With DFT-r2SCAN, we obtain for the (10-12) face of Zr3AlC2 MAX phase (terminated by a half-occupied layer of Al2C2 over Zr) an E_surf of 2.2 J m⁻².

Calculations on the (100) face of MgAlON [Pca2_1, orthorhombic] (terminated by MgAlN over O) with DFT-r2SCAN yield an E_surf of 1.9 J m⁻².

With DFT-r2SCAN, we obtain for the (100) face of ZrSnTe [P4/nmm, tetragonal] (terminated by ZrSnTe over ZrSnTe) an E_surf of 0.9 J m⁻².

With DFT-r2SCAN, we obtain for the (110) face of α-tin [Fd-3m, cubic] (terminated by a half-occupied layer of Sn over Sn) an E_surf of 0.9 J m⁻². In experiments on Sn (I41/amd), the mean surface energy is 0.69 J/m².